First-principles data

At the rev-vdW-DF2//r2SCAN+rVV10 level, HCHO adsorbed on the amorphous Al<sub>2</sub>O<sub>3</sub> surface carrying 7.2 OH per square nanometre (coverage 0.90 per nm², reacted: CH3O2 (with OH from the surface, on Al)) (remark: not checked against measurements; one small patch, and a learned potential made the glass; the surface is metastable, as it has a lower form; other products may be lower) shows a reactive chemisorption energy, gas-phase reference (negative = exothermic) of -0.95 eV.

At the rev-vdW-DF2//r2SCAN+rVV10 level, MgCp2 adsorbed on Si0.5Ge0.5(100)-(2×1), with one Cl on each dimer atom (coverage 0.82 per nm², reacted: MgC10H10Cl (with Cl from the surface, on Cl and Si), 3 Mg-C and 1 C-H bonds opened and 1 C-H bond formed) (remark: not checked against measurements; one random arrangement of the alloy; other products may be lower) shows a reactive chemisorption energy, gas-phase reference (negative = exothermic) of -0.58 eV.